Calculated properties

hydroxylated α-cristobalite SiO2(101) with 4.9 single silanols per nm², reaction O-Hf(NEtMe)3* + H2O2 → O-Hf(NEtMe)2(OOH)* + HNEtMe (co-reactant's ligand exchange; following O-H* + Hf(NEtMe)4 → O-Hf(NEtMe)3* + HNEtMe; the grafted Hf is bonded to one O and one OH of the surface), lateral cell area of 1.63 nm² by transition-state theory on rev-vdW-DF2//r2SCAN+rVV10 (remark: r2SCAN+rVV10 missed its lab check on barriers; a barrierless path may exist) => log₁₀ of the first-order rate constant for reaction from the adsorbed state, in s⁻¹, at 100 °C 11.2, log₁₀ of the first-order rate constant for reaction from the adsorbed state, in s⁻¹, at 200 °C 11.4, log₁₀ of the first-order rate constant for reaction from the adsorbed state, in s⁻¹, at 300 °C 11.5, log₁₀ of the first-order rate constant for reaction from the adsorbed state, in s⁻¹, at 400 °C 11.6
hydroxylated monoclinic HfO2(-111) surface with terminal and bridging OH densities of 2.3 and 2.3 nm⁻², respectively, reaction O-H* + Si2Cl6 → O-Si(SiCl3)Cl2* + HCl (first ligand exchange; SiCl3 = trichlorosilyl), lateral cell area of 1.31 nm² by transition-state theory on HSE06-D3(BJ)//r2SCAN+rVV10 (remark: r2SCAN+rVV10 missed its lab check on barriers; a higher saddle may lie on the way; the saddle may be that of another motion) => log10 of the rate coefficient in s⁻¹ for the barrier crossing out of an intermediate at 100 °C 2.5, log10 of the rate coefficient in s⁻¹ for the barrier crossing out of an intermediate at 200 °C 4.8, log10 of the rate coefficient in s⁻¹ for the barrier crossing out of an intermediate at 300 °C 6.3, log10 of the rate coefficient in s⁻¹ for the barrier crossing out of an intermediate at 400 °C 7.4
hydroxylated wurtzite ZnO(10-10), with 3.0 terminal OH, 3.0 bridging OH and 3.0 H2O per nm², reaction O-H* + ZrCl4 → O-ZrCl3* + HCl (first ligand exchange), lateral cell area of 1.34 nm² by transition-state theory on r2SCAN+rVV10 (remark: this method missed its lab check on barriers; other bonds change too; the saddle may be that of another motion) => log₁₀ of the first-order rate constant for reaction from the adsorbed state, in s⁻¹, at 100 °C -4.0, log₁₀ of the first-order rate constant for reaction from the adsorbed state, in s⁻¹, at 200 °C -0.7, log₁₀ of the first-order rate constant for reaction from the adsorbed state, in s⁻¹, at 300 °C 1.5, log₁₀ of the first-order rate constant for reaction from the adsorbed state, in s⁻¹, at 400 °C 3.0
hydrogen-terminated AlN(0001) surface, reaction GaH(g) + H* → GaH2* (insertion in a surface bond) at a surface Al atom, 3/4 ML H, 1.00 nm² supercell by transition-state theory on RPBE//r2SCAN+rVV10 (remark: not checked against measurements) => log₁₀ of the first-order rate constant for reaction from the adsorbed state, in s⁻¹, at 1100 °C 9.0, log₁₀ of the first-order rate constant for reaction from the adsorbed state, in s⁻¹, at 1350 °C 9.6, log₁₀ of the first-order rate constant for reaction from the adsorbed state, in s⁻¹, at 1600 °C 10.2
GaN (000-1) surface, 2×2, Ga adatoms, otherwise adsorbate-free, reaction GaCl3(g) → GaCl2* + Cl* (dissociative adsorption; GaCl2 goes to the N rest atom and Cl to the Ga adatom) at an adatom and the nearest rest atom (bare Ga and bare N), lateral cell area of 1.05 nm² by transition-state theory on rev-vdW-DF2//r2SCAN+rVV10 (remark: r2SCAN+rVV10 missed its lab check on barriers) => log₁₀ of the first-order rate constant for reaction from the adsorbed state, in s⁻¹, at 700 °C 11.0, log₁₀ of the first-order rate constant for reaction from the adsorbed state, in s⁻¹, at 900 °C 11.4, log₁₀ of the first-order rate constant for reaction from the adsorbed state, in s⁻¹, at 1100 °C 11.6
otherwise clean silicon (001)-(2×1) surface, reaction SiH2* → SiH* + H* (decomposition of an adsorbed fragment; the group's H moves to a surface Si atom that is bonded to its site) bridging neighbouring atoms of two dimers in one row (Ge and Ge), lateral cell area of 2.36 nm² by transition-state theory on r2SCAN+rVV10 (remark: this method missed its lab check on barriers; a state with two lone dangling bonds may have a lower, spin-polarized form) => log10 k (k in s⁻¹) at 400 °C 5.9, log10 k (k in s⁻¹) at 600 °C 7.5, log10 k (k in s⁻¹) at 800 °C 8.6, log10 k (k in s⁻¹) at 1000 °C 9.3
bilayer-stepped 4H-SiC(0001), otherwise H-saturated, reaction PH2* → PH* + H* (decomposition of an adsorbed fragment; the group's H moves to a surface C atom that is two bonds from its site) at two neighbouring atoms of a step's edge (C-PH2 and bare C), lateral cell area of 2.62 nm² by transition-state theory on RPBE//r2SCAN+rVV10 (remark: r2SCAN+rVV10 missed its lab check on barriers) => log10 k_IS→TS (k in s⁻¹, IS = start of the path) at 1100 °C 11.4, log10 k_IS→TS (k in s⁻¹, IS = start of the path) at 1350 °C 11.6, log10 k_IS→TS (k in s⁻¹, IS = start of the path) at 1600 °C 11.8
bare Ru(0001) facet, reaction Ta(NMe2)5 → Ta(NMe2)4* + NMe2* (dissociative adsorption), lateral cell area of 1.01 nm² by transition-state theory on rev-vdW-DF2//r2SCAN+rVV10 (remark: r2SCAN+rVV10 missed its lab check on barriers; crowded by its periodic images) => log₁₀ of the first-order rate constant for reaction from the adsorbed state, in s⁻¹, at 100 °C 8.1, log₁₀ of the first-order rate constant for reaction from the adsorbed state, in s⁻¹, at 200 °C 9.2, log₁₀ of the first-order rate constant for reaction from the adsorbed state, in s⁻¹, at 300 °C 9.9, log₁₀ of the first-order rate constant for reaction from the adsorbed state, in s⁻¹, at 400 °C 10.4
H-terminated Si(001)-(2×1) apart from the reaction site, with one P atom in the nearest equivalent top-layer site not bonded to the reaction site, reaction Cl* + H* → HCl(g) (recombinative desorption) at neighbouring atoms of two dimers in one row (Si-Cl and Si-H), H-free P, 2.36 nm² cell by transition-state theory on rev-vdW-DF2//r2SCAN+rVV10 (remark: r2SCAN+rVV10 missed its lab check on barriers; a lower path may exist; the products lie above the transition state) => log10 k (k in s⁻¹) at 400 °C -6.2, log10 k (k in s⁻¹) at 600 °C -1.6, log10 k (k in s⁻¹) at 800 °C 1.3, log10 k (k in s⁻¹) at 1000 °C 3.3
(2×1) Si(100) with Cl on every dimer atom, one each, etch step (*Si)2SiCl2 → the surface without it + SiCl2(g) (SiCl2 leaving; once the site has reacted with 1 HCl), A = 1.18 nm² per surface cell by transition-state theory on HSE06-D3(BJ)//r2SCAN+rVV10 (remark: r2SCAN+rVV10 missed its lab check on barriers; includes the strain of a crowded layer; the products lie above the transition state) => log10 k for crossing the barrier at 25 °C (k in s⁻¹) -27.5, log10 k for crossing the barrier at 250 °C (k in s⁻¹) -9.8, log10 k for crossing the barrier at 600 °C (k in s⁻¹) -0.4
strained Si0.75Ge0.25(001)-(2×1):H, lattice-matched in plane to Si (strain −1.0%), reaction H* + H* → H2(g) (recombinative desorption) at the two atoms of one dimer (Si-H and Si-H), lateral cell area of 2.36 nm² by transition-state theory on ωB97M-V//r2SCAN+rVV10 with a CCSD(T) cluster correction (remark: r2SCAN+rVV10 missed its lab check on barriers; one random arrangement of the alloy) => log10 k (k in s⁻¹) at 400 °C -8.0, log10 k (k in s⁻¹) at 600 °C -3.1, log10 k (k in s⁻¹) at 800 °C 0.0, log10 k (k in s⁻¹) at 1000 °C 2.1
clean Si(001)-2×1, strained by +1.5% in its plane, reaction As (second layer) + Si (top layer) → As (top layer) + Si (second layer) (direct exchange between the top two layers; the two bonded atoms swap places directly, with no adatom or vacancy to help), 2.44 nm² cell by transition-state theory on rev-vdW-DF2//r2SCAN+rVV10 (remark: not checked against measurements; a bare dimer is flat rather than buckled in some state; its electronic state is in doubt; on this stretched face a flat dimer may be lower) => log10 k (k in s⁻¹) at 400 °C 4.2, log10 k (k in s⁻¹) at 600 °C 6.1, log10 k (k in s⁻¹) at 800 °C 7.3, log10 k (k in s⁻¹) at 1000 °C 8.2